DFT results

When a Zn atom (bonded to 4 O at 1.94 to 2.02 Å) in amorphous InGaZnO4 (cooled at 270 K/ps) (defect-free, quenched sample 3) is calculated with r²SCAN (remark: such values missed their lab check; a learned potential made the glass), the C_Q(⁶⁷Zn) is -8.0 MHz and the electric-field-gradient (EFG) asymmetry η is 0.63.